LiRhAl2 [Fm-3m] ((111) top surface, current along [10-1], single crystal with fully diffuse surfaces) was studied in r²SCAN + a Boltzmann size-effect model (remark: not checked against measurements; its bulk resistivity comes from a calculation that missed its lab check), where its 295 K resistivity of a square nanowire, 5 nm × 5 nm cross-section equals 25.5 μΩ cm, its 295 K resistivity of a square nanowire, 10 nm × 10 nm cross-section equals 16.9 μΩ cm and its 295 K resistivity of a square nanowire, 20 nm × 20 nm cross-section equals 12.6 μΩ cm.

Within r²SCAN + a Boltzmann size-effect model, AuCu3-type YSn3 [Pm-3m] (single-crystalline, (110) top surface, in-plane current with I ⟂ [001], specularity parameter p = 0 at all surfaces) (remark: not checked against measurements; its bulk resistivity comes from a calculation that missed its lab check; the phonons aren't converged) is found to have a 295 K resistivity of a square nanowire, 5 nm × 5 nm cross-section of 44.7 μΩ cm, a 295 K resistivity of a square nanowire, 10 nm × 10 nm cross-section of 36.1 μΩ cm and a 295 K resistivity of a square nanowire, 20 nm × 20 nm cross-section of 31.9 μΩ cm.

Ta2Si [I4/mcm] ((110) top surface, current along [001], single crystal with fully diffuse surfaces) was studied in r²SCAN + a Boltzmann size-effect model (remark: not checked against measurements; its bulk resistivity comes from a calculation that missed its lab check), where its 295 K resistivity of a square nanowire, 5 nm × 5 nm cross-section equals 45.5 μΩ cm, its 295 K resistivity of a square nanowire, 10 nm × 10 nm cross-section equals 37.0 μΩ cm and its 295 K resistivity of a square nanowire, 20 nm × 20 nm cross-section equals 32.4 μΩ cm.

Ni2Ga3 [P-3m1] (J ∥ [0001] on (11-20), single crystal, Fuchs-Sondheimer-type diffuse surfaces with p = 0) was studied in r²SCAN + a Boltzmann size-effect model (remark: not checked against measurements; its bulk resistivity comes from a calculation that missed its lab check), where its 295 K resistivity of a square nanowire, 5 nm × 5 nm cross-section equals 30.7 μΩ cm, its 295 K resistivity of a square nanowire, 10 nm × 10 nm cross-section equals 21.2 μΩ cm and its 295 K resistivity of a square nanowire, 20 nm × 20 nm cross-section equals 15.6 μΩ cm.

Within r²SCAN + a Boltzmann size-effect model, L11 PtCu (single-crystalline, (11-20) top surface, in-plane current with I ⟂ [1-10-1], specularity parameter p = 0 at all surfaces) (remark: not checked against measurements; its bulk resistivity comes from a calculation that missed its lab check) is found to have a 295 K resistivity of a square nanowire, 5 nm × 5 nm cross-section of 19.7 μΩ cm, a 295 K resistivity of a square nanowire, 10 nm × 10 nm cross-section of 11.2 μΩ cm and a 295 K resistivity of a square nanowire, 20 nm × 20 nm cross-section of 6.96 μΩ cm.

Within r²SCAN + a Boltzmann size-effect model, In (indium) [I4/mmm] (J ∥ [1-11] on (110), single crystal, Fuchs-Sondheimer-type diffuse surfaces with p = 0) (remark: not checked against measurements) is found to have a 295 K resistivity of a square nanowire, 5 nm × 5 nm cross-section of 25.5 μΩ cm, a 295 K resistivity of a square nanowire, 10 nm × 10 nm cross-section of 17.3 μΩ cm and a 295 K resistivity of a square nanowire, 20 nm × 20 nm cross-section of 13.4 μΩ cm.

θ-CuGa2 (J ∥ [100] on (001), single crystal, Fuchs-Sondheimer-type diffuse surfaces with p = 0) was studied in r²SCAN + a Boltzmann size-effect model (remark: not checked against measurements; its bulk resistivity comes from a calculation that missed its lab check), where its 295 K resistivity of a square nanowire, 5 nm × 5 nm cross-section equals 18.1 μΩ cm, its 295 K resistivity of a square nanowire, 10 nm × 10 nm cross-section equals 12.3 μΩ cm and its 295 K resistivity of a square nanowire, 20 nm × 20 nm cross-section equals 9.35 μΩ cm.

CaNiN [P42/mmc] ((111) top surface, current along [1-10], single crystal with fully diffuse surfaces) was studied in r²SCAN + a Boltzmann size-effect model (remark: not checked against measurements; its bulk resistivity comes from a calculation that missed its lab check), where its 295 K resistivity of a square nanowire, 5 nm × 5 nm cross-section equals 25.5 μΩ cm, its 295 K resistivity of a square nanowire, 10 nm × 10 nm cross-section equals 14.1 μΩ cm and its 295 K resistivity of a square nanowire, 20 nm × 20 nm cross-section equals 8.31 μΩ cm.